Computed values

When Ti2AlN [P63/mmc] (-2% uniaxial strain along [1-100]) is calculated with MACE-MPA-0 (machine-learned potential), the strain energy E_s is 4.478 meV atom⁻¹ and the tension-positive uniaxial stress is -5.444 GPa.